CuxAg1−xGaS2 (x = 0.75) (space group I-42d, No. 122), randomly mixed alloy | DFT-r2SCAN | average Cu–S bond length 2.31 Å | average Ag–S bond length 2.50 Å
Ca3Ga2N4 (space group C2/c), Ga on Ca's site, site 4e at 0 0.1 0.25 | DD-RSH-CAM | (+/0) CTL above the VBM 2.52 eV | (+/0) CTL below the CBM 1.01 eV | (0/−) CTL above the VBM 2.60 eV | (0/−) CTL below the CBM 0.93 eV
Ba3Sb2O6 (space group P-1), (011) surface, ending in Sb over Ba, from the bulk band edges | DFT-r2SCAN | VBM depth below vacuum 4.3 eV
4H-SiC (space group P63mc), Cd on C's site, site 2b at 1/3 2/3 0.44 | DFT-HSE06 (remark: further charges may be stable) | full width at half maximum of the emission band at room temperature for electron capture at charge +2 0.34 eV